First-principles data

| Formula | Symmetry | Functional | ΔEf [eV atom⁻¹] |
|---|---|---|---|
| Cd2SiF8 | C2/m | GGA-PBEsol | -2.60 |
| ThBrCl | P21/m | rVV10 | -1.86 |
| Ca3InGa | Cmcm | MACE-MPA-0 (machine-learned potential) | -0.37 |
| Al3PdCa2SrGe2 | Amm2 | SG4 | -0.60 |